First-principles data

Task: estimate the r2SCAN meta-GGA result for amorphous CoFeZr (atomic ratio Co:Fe:Zr = 78:11:11) (remark: a learned potential made the glass).
Answer: isochoric specific heat capacity from harmonic phonons at 100 K 0.230 J/(g K), isochoric specific heat capacity from harmonic phonons at 150 K 0.304 J/(g K), isochoric specific heat capacity from harmonic phonons at 200 K 0.341 J/(g K), isochoric specific heat capacity from harmonic phonons at 250 K 0.360 J/(g K), isochoric specific heat capacity from harmonic phonons at 300 K 0.372 J/(g K) and isochoric specific heat capacity from harmonic phonons at 400 K 0.384 J/(g K)

Task: estimate the r2SCAN+rVV10 result for amorphous Hf–Zr–Y–Ti–O (22.1 at.% Hf, 6.5 at.% Zr, 3.7 at.% Y, 1.7 at.% Ti and 66 at.% O) (remark: a learned potential made the glass).
Answer: isochoric specific heat capacity from harmonic phonons at 100 K 0.130 J/(g K), isochoric specific heat capacity from harmonic phonons at 150 K 0.196 J/(g K), isochoric specific heat capacity from harmonic phonons at 200 K 0.249 J/(g K), isochoric specific heat capacity from harmonic phonons at 250 K 0.288 J/(g K), isochoric specific heat capacity from harmonic phonons at 300 K 0.316 J/(g K) and isochoric specific heat capacity from harmonic phonons at 400 K 0.352 J/(g K)

Task: estimate the r2SCAN+rVV10 result for amorphous Ta–Ge–O (16 at.% Ta, 14.7 at.% Ge and 69.3 at.% O) (remark: a learned potential made the glass).
Answer: isochoric specific heat capacity from harmonic phonons at 500 K 0.427 J/(g K) and isochoric specific heat capacity from harmonic phonons at 600 K 0.444 J/(g K)

Task: estimate the r2SCAN+rVV10 result for amorphous Hf–Zr–O–N (20.8 at.% Hf, 17.7 at.% Zr, 30.8 at.% O and 30.8 at.% N) (remark: a learned potential made the glass).
Answer: isochoric specific heat capacity from harmonic phonons at 100 K 0.126 J/(g K), isochoric specific heat capacity from harmonic phonons at 150 K 0.188 J/(g K), isochoric specific heat capacity from harmonic phonons at 200 K 0.238 J/(g K), isochoric specific heat capacity from harmonic phonons at 250 K 0.275 J/(g K), isochoric specific heat capacity from harmonic phonons at 300 K 0.302 J/(g K) and isochoric specific heat capacity from harmonic phonons at 400 K 0.337 J/(g K)